Calculated properties

crystal & space group & case & theory & remark & result \\
\hline
amorphous In-Ga-Zn oxide (In:Ga:Zn = 1:3:2) & - & Ga atom (bonded to 4 O; 3.49 Å from the defect) at an O vacancy (charge 0; the missing O was bonded to 1 In, 1 Ga and 2 Zn; nearest metals Ga at 1.4 Å, Zn at 1.4 Å, In at 2.5 Å, Zn at 2.7 Å and Zn at 3.4 Å) & HSE06 on r2SCAN geometries & such values missed their lab check; a learned potential made the glass & quadrupole coupling C_Q of ⁷¹Ga -13.0 MHz \\
amorphous multicomponent oxide with In, Ga and Zn cations in a mole ratio of 2:1:1 & - & O atom (neighbours Zn at 2.00 Å (which has 4 O), Zn at 2.04 Å (4 O), In at 2.07 Å (4 O), In at 2.43 Å (5 O); 3.27 Å from the defect) at an O vacancy (charge +1; the missing O was bonded to 2 In and 2 Zn; nearest metals In at 2.1 Å, Zn at 2.2 Å, In at 2.3 Å, Zn at 2.5 Å and Zn at 3.5 Å) & r2SCAN & a learned potential made the glass; it may ionize in a larger cell; this form is never the stable one in HSE06 & net s spin on the atom (in its PAW sphere) 0.005 electrons; net p spin on the atom (in its PAW sphere) 0.061 electrons \\
NiSi & Pnma & free-standing [010] nanowire (d = 1 nm), 22 atoms/cell, cell formula Ni$_{11}$Si$_{11}$, 300 K, I ∥ wire axis & RPBE on rescaled r2SCAN geometries & not checked against measurements & ballistic conductance 6.17 G₀; ballistic conductance per cross-sectional area 0.591 ×10¹⁵ S/m²; ratio to the bulk's ballistic conductance per area 1.05; ratio to the bulk's conductivity (at the same constant relaxation time) 0.544 \\
gas-phase dissociative electron attachment e⁻ + InH(NMe2)2 → InH(NMe2) + NMe2⁻ & - & - & r2SCAN-D4//ωB97X-D3(BJ) & not checked against measurements & thermochemical threshold energy at 0 K 1.78 eV \\
the reaction cyclo[C(CH2)CCHCHCH]* → cyclo[C(CH2)CCCHCH]* + H* on Sc/Si-terminated ScSi(010) (axes c < a < b) & - & - & r2SCAN+rVV10//rev-vdW-DF2 & the same calculation in rev-vdW-DF2 missed its lab check & activation barrier from the adsorbed reactant 1.51 eV \\
Pt & Fm$\bar{3}$m & suspended (111)-oriented film, 2.26 nm in thickness,, 10 monolayers, 300 K, transport along [10$\bar{1}$] & PBEsol & not checked against measurements & ballistic conductance per width (Fermi level shifted by -0.2 eV) 54.0 G₀/nm; ballistic conductance per width (Fermi level shifted by -0.1 eV) 56.4 G₀/nm; ballistic conductance per width (Fermi level shifted by +0.1 eV) 46.6 G₀/nm; ballistic conductance per width (Fermi level shifted by +0.2 eV) 39.7 G₀/nm \\
low-density a-InGaZnO$_{4}$ (ρ = 5.24 g/cm³) & - & Zn atom (bonded to 4 O at 1.96 to 2.08 Å), pristine, quenched model 2 & r2SCAN with semicore states & such values missed their lab check; a learned potential made the glass & quadrupole coupling C_Q of ⁶⁷Zn 26.9 MHz \\
adlayer of Me-amd on Al/Rh-terminated RhAl(110) & - & 1.01 nm² cell, Me-amd: N,N'-dimethylacetamidinate & rev-vdW-DF2 & a forced packing, past saturation & work function (4.9 per nm²) 2.95 eV; mean Bader charge per adsorbate (4.9 per nm²) -0.78 e \\
Mo(110) (clean surface) & - & MoCl5 adsorbed, 1.12 nm² surface unit cell & RPBE//r2SCAN+rVV10 & not checked against measurements; a lower, reacted state exists; its electronic state is in doubt & molecular adsorption energy (negative if bound) -4.22 eV \\
bare TiN(100) & - & F atom (in C2F3O2; bonded to C; one of 3 alike) of reacted CF3COOH (split into C2F3O2 (on Ti) and H (on N)), coverage 0.86 per nm² & PBEsol ΔSCF on r2SCAN+rVV10 geometries & its lab check passed, but had no case like this; other products may be lower; the hole is probably overscreened in this small cell; a charge-transfer final state, so the main line may lie higher & core-level F 1s binding energy (from the Fermi level, calibrated to one measured line) 688.94 eV \\
Ta$_{2}$N & P$\bar{3}$1m & silicon-for-nitrogen substitution, energetically preferred inequivalent site, rich-limit μ set by the bulk elements or by vacancies forming spontaneously, secondary compounds excluded & PBEsol on r2SCAN geometries & not checked against measurements & solution energy (Ta-rich, Si from bulk Si) 2.12 eV; solution energy (N-rich, Si from bulk Si) 5.29 eV \\
(CH3)2NNH2 on W(110) & - & - & detailed balance with unit sticking on optB88-vdW//rev-vdW-DF2 & the same calculation in rev-vdW-DF2 missed its lab check on binding energies & log10 of the desorption rate constant in s⁻¹ (200 °C) -1.2; log10 of the desorption rate constant in s⁻¹ (300 °C) 2.1; log10 of the desorption rate constant in s⁻¹ (400 °C) 4.4 \\
hydroxylated MgO(111), with 13.1 bridging OH per nm² & - & C atom (in C2F3O2; bonded to 2 O and C) of the adsorbed product of the step OH* + CF3COOH → O2CCF3* + H2O, coverage 1.09 per nm² & r2SCAN ΔSCF on r2SCAN+rVV10 geometries & its lab check passed, but had no case like this; the product may have lower forms; less sure, as electrons probably drifted into a level that the hole pulls down & core-level C 1s binding energy (from the vacuum level of the adsorbate-free surface, calibrated to one measured line) 291.92 eV \\
fluorine interstitial (F_i) in amorphous In-Zn oxide with In:Zn = 1:2 & - & fluoride site at q = -1, F–In bond lengths 2.19 and 2.34 Å, Fermi level at the CBM, referenced to ½F$_{2}$ & HISS & a learned potential made the glass; not checked against measurements; one site in one model & formation energy (charge -1) -3.92 eV \\
baddeleyite-type HfO$_{2}$ & - & carbon-for-oxygen substitution adjacent to a silicon-for-hafnium substitution, charge +1, spin 1/2, on the O site with 4 Hf at a mean 2.20 Å, about C1 symmetry, nucleus: Hf with 7 O at 2.02 to 2.30 Å, 3.19 Å from the atom with the most spin & DD-PBE0 on HSE06 geometries & this charge is never the stable one; the isotropic part lacks core polarization & isotropic ¹⁷⁷Hf hyperfine coupling a 15.0 MHz; axial ¹⁷⁷Hf hyperfine coupling b (A∥ = a + 2b) 1.13 MHz \\
bare TiN(100) surface versus an amorphous SiO$_{2}$ surface with 4.1 OH per nm² & - & initial uptake of (1-ethyl-1,4-cyclohexadiene)(ethylbenzene)ruthenium after the inhibitor (dimethylamino)trimethylsilane (100 Pa; a full layer wherever it stays), gas-phase precursor at a pressure of 10 Pa & transition-state theory on optB88-vdW//r2SCAN+rVV10 (no better than guessing on published processes) & r2SCAN+rVV10 missed its lab check on sticking probabilities; first steps on ideal surfaces, not a film's selectivity; one patch of a glass that a learned potential made; the limits are for a further step that takes 1 s or no time; the reference surface relaxed to a lower form; the slab has a lower form; this approach missed its lab check on selectivity; uptake on SiO2 is rough; uptake on TiN(100) may be too low & lower limit of log10 of the uptake rate on TiN(100) over that on SiO2 (150 °C) 35.1; lower limit of log10 of the uptake rate on TiN(100) over that on SiO2 (250 °C) 28.5; upper limit of log10 of the uptake rate on TiN(100) over that on SiO2 (150 °C) 43.7; upper limit of log10 of the uptake rate on TiN(100) over that on SiO2 (250 °C) 30.9 \\
splitting of the adsorbed aluminum acetylacetonate complex Al(acac)I2 into surface-bound Al(acac)I and I species on CoAl(110) terminated by a mixed Al–Co plane & - & acac: acetylacetonate & rev-vdW-DF2 & the barrier may be far too high, as the path may not begin at the reactant's lowest pose & Al-I distance in the transition state (breaking bond) 3.44 Å; magnitude of the transition state's imaginary frequency (rigid slab) 47 cm-1; net Bader charge on the adsorbate in the transition state -0.89 e; zero-point correction to the forward barrier -0.07 eV \\
gaseous bis(cyclopentadienyl)dimethyltitanium (TiCp2Me2) & - & Ti atom (bonded to 12 C), gas phase, single molecule & r2SCAN on r2SCAN+rVV10 geometries & - & Bader charge of Ti (ground state) 1.78 e; Bader charge of Ti (with the core hole, counting its charge) 1.46 e \\
CO$_{2}$* on the N-terminated ε-TaN(10$\bar{1}$1) surface & - & - & rev-vdW-DF2 & this method missed its lab check on binding energies & harmonic free energy of adsorption at 10 Pa (200 °C) -1.37 eV; harmonic free energy of adsorption at 10 Pa (300 °C) -1.11 eV; harmonic free energy of adsorption at 10 Pa (400 °C) -0.86 eV \\
SiH$_{3}$SiH$_{2}$SiH$_{2}$* dissociation into SiH$_{2}$SiH$_{2}$* + SiH$_{3}$* on the silicon-terminated (210) surface of TiSi (b < c < a setting) & - & - & harmonic transition-state theory on RPBE//rev-vdW-DF2 & - & log10 of the backward rate constant in s⁻¹ (300 °C, per site at unit coverages) 5.9 \\
an isolated pair of neutral Xe and La atoms & - & lowest electronic state found, spin-unrestricted & scalar-relativistic r2SCAN & - & net number of unpaired spins (1.6 Å apart) 3; net number of unpaired spins (1.8 Å apart) 1; net number of unpaired spins (2 Å apart) 1; net number of unpaired spins (2.2 Å apart) 1; net number of unpaired spins (3 Å apart) 3; net number of unpaired spins (3.25 Å apart) 3 \\
zincblende AlAs & F$\bar{4}$3m & tungsten in an interstitial position & r2SCAN with HSE06 band edges & a lower state may be missing; such peaks were too low in GaN & emission peak if radiative (hole capture at charge 0) 0.94 eV \\
amorphous indium-zinc oxide (1:1 In:Zn) & - & O atom (bonded to 3 In and 1 Zn at 2.13 to 2.24 Å), pristine, quenched model 3 & LAK on r2SCAN geometries & such values missed their lab check; a learned potential made the glass & quadrupole coupling C_Q of ¹⁷O -1.89 MHz \\
amorphous In-Ga-Zn oxide (In:Ga:Zn = 3:2:1) & - & Ga atom (bonded to 4 O; 3.81 Å from the defect) at an O vacancy holding one H (charge +1; as H on metal; the missing O was bonded to 3 In and 1 Ga; nearest metals In at 1.9 Å, In at 2.2 Å, In at 2.6 Å, Ga at 2.7 Å and In at 3.8 Å) & r2SCAN & such values missed their lab check; a learned potential made the glass & quadrupole coupling C_Q of ⁷¹Ga -23.7 MHz; field-gradient asymmetry η 0.32 \\